Calculated properties

crystal & space group & case & theory & remark & result \\
\hline
Pb₂GeSn & P-4m2 & - & r2SCAN+rVV10 & - & density of states within about 0.2 eV of the Fermi level 0.168 states/eV per atom; mean Fermi velocity 6.731 10⁵ m/s \\
HfRu₂Ti intermetallic & P4/mmm & with the lattice vectors of HfRu₂In & mBEEF & - & density of states within about 0.2 eV of the Fermi level 0.220 states/eV per atom; mean Fermi velocity 6.627 10⁵ m/s \\
SrAgZn2In & Imm2 & - & hybrid DFT (HSE06) & - & density of states within about 0.2 eV of the Fermi level 0.458 states/eV per atom \\
tantalum zirconium tungsten silicide (TaZrWSi₆) & Fmm2 & - & v2-sregTM & - & density of states within about 0.2 eV of the Fermi level 0.222 states/eV per atom \\
Sc₃CoPd₂ intermetallic & P4/mmm & - & TASK & - & density of states within about 0.2 eV of the Fermi level 0.474 states/eV per atom; spin polarisation near the Fermi level 0.37 %; largest spin moment on one atom 1.231 μB \\
Pd₂FeAu intermetallic & P4/mmm & - & hybrid DFT (HSE06) & doubtful: it relaxed to a cell whose proportions differ from the given one's by over 8% & density of states within about 0.2 eV of the Fermi level 0.294 states/eV per atom; spin polarisation near the Fermi level -32.59 %; shear modulus (Hill average) 42.69 GPa; Young's modulus (Hill average) 117.5 GPa; elastic constant C11 209.9 GPa; elastic constant C12 119.7 GPa \\
IrRhAl₂ intermetallic & Fm-3m & - & hybrid DFT (HSE06) & - & density of states within about 0.2 eV of the Fermi level 0.208 states/eV per atom; mean Fermi velocity 5.899 10⁵ m/s \\
tungsten vanadium tantalum carbide (WV₂TaC₄) & Pmm2 & - & WC & - & density of states within about 0.2 eV of the Fermi level 0.474 states/eV per atom \\
lutetium nitride (Lu₂N) & R-3m & - & DFT (PBEsol) & - & density of states within about 0.2 eV of the Fermi level 0.598 states/eV per atom; mean Fermi velocity 3.822 10⁵ m/s; shear modulus (Hill average) 53.82 GPa; Young's modulus (Hill average) 136.8 GPa; elastic constant C11 218.2 GPa; elastic constant C12 60.88 GPa \\
Hf₄W intermetallic & I4/m & - & DFT (r2SCAN) & - & density of states within about 0.2 eV of the Fermi level 1.162 states/eV per atom \\
CaZr₂Pt₃ intermetallic & P4/mmm & - & WC & - & density of states within about 0.2 eV of the Fermi level 0.736 states/eV per atom \\
indium tin antimonide (InSnSb) & F-43m & with the lattice vectors of AgSnSb & revTPSS & - & density of states within about 0.2 eV of the Fermi level 0.577 states/eV per atom; mean Fermi velocity 11.27 10⁵ m/s \\
MnPt8 & I4/mmm & +6.75% shear strain between [100] and [001] & vdW-DF-cx & - & density of states within about 0.2 eV of the Fermi level 1.205 states/eV per atom; spin polarisation near the Fermi level 24.22 %; largest spin moment on one atom 3.715 μB \\
TaNi₂Ag intermetallic & P4/mmm & with the lattice vectors of VNi₂Ag & r2SCAN+rVV10 & - & density of states within about 0.2 eV of the Fermi level 0.643 states/eV per atom \\
LaYSeTe & R3m & - & MS2 & - & density of states within about 0.2 eV of the Fermi level 0.444 states/eV per atom; mean Fermi velocity 4.533 10⁵ m/s \\
gold copper silicide (AuCu₆Si) & P-6m2 & - & DFT (r2SCAN) & doubtful & density of states within about 0.2 eV of the Fermi level 0.315 states/eV per atom \\
calcium rhodium nitride (CaRhN) & P4₂/mmc & - & DFT (r2SCAN) & - & density of states within about 0.2 eV of the Fermi level 0.424 states/eV per atom \\
MnP-type NiSi & - & biaxial ε∥ = +1.5%, (001) plane & DFT (PBEsol) & - & density of states within about 0.2 eV of the Fermi level 0.242 states/eV per atom; energy relative to the unstrained cell 4.929 meV/atom; mean in-plane stress, positive in tension 4.420 GPa \\
BaAgAu2Ga & I-4m2 & - & DFT-LDA & - & density of states within about 0.2 eV of the Fermi level 0.391 states/eV per atom \\
LaTi₂Ir₃ intermetallic & P4/mmm & - & LAK & doubtful & density of states within about 0.2 eV of the Fermi level 0.251 states/eV per atom \\
B19 VPt & - & uniaxial strain ∥ [001]: +4.5% & rVV10 & - & density of states within about 0.2 eV of the Fermi level 1.137 states/eV per atom; mean Fermi velocity 2.868 10⁵ m/s; energy relative to the unstrained cell 23.98 meV/atom; uniaxial stress, positive in tension 11.42 GPa \\
barium silver antimonide (BaAg₄Sb₂) & R-3m & with the lattice vectors of SrAg₄Sb₂ & OFR2 & - & density of states within about 0.2 eV of the Fermi level 0.149 states/eV per atom \\
MgIr2Sn2 & P-3m1 & +0.75% biaxial strain in the (11-20) plane & DFT (PBEsol) & - & density of states within about 0.2 eV of the Fermi level 0.401 states/eV per atom; energy relative to the unstrained cell 1.515 meV/atom; mean in-plane stress, positive in tension 1.741 GPa \\
rhenium nitride (Re₂N) & P6₃/mmc & - & r2SCAN+rVV10 & - & density of states within about 0.2 eV of the Fermi level 0.339 states/eV per atom \\